Simulation summary

Formula	Symmetry	Case	Functional	Remark	Result
diamond cubic Si	Fd-3m	N–vacancy pair (N_Si–v_Si), charge 0, Cs symmetry, local vibrational mode: the highest of 2	RPBE at r2SCAN's lattice	-	harmonic vibrational frequency (64-site supercell, single k-point) 652 1/cm
α-quartz SiO2	-	B–K defect pair (B_Si–K_i), charge 0, C1 symmetry, local vibrational mode: the highest of 2, in a phonon gap	RPBE at r2SCAN's lattice	its lab check passed, but had no case like this; the structure may be metastable in r2SCAN	wave number within the harmonic approximation 939 1/cm
monoclinic HfO2	P21/c	Si–vacancy defect pair (Si_Hf–v_O), charge +2, at a 3-fold site of O and a 4-fold site of O, C1 symmetry, local vibrational mode: the 2nd highest of 2	RPBE at r2SCAN's lattice	its lab check passed, but had no case like this; may lie within the host's longitudinal optical band	wave number within the harmonic approximation 819 1/cm
β-Si3N4	-	C–Ti defect pair (C_Si–Ti_Si), charge +1, C1 symmetry, local vibrational mode: the 2nd highest of 2	RPBE at r2SCAN's lattice	-	wave number within the harmonic approximation 1267 1/cm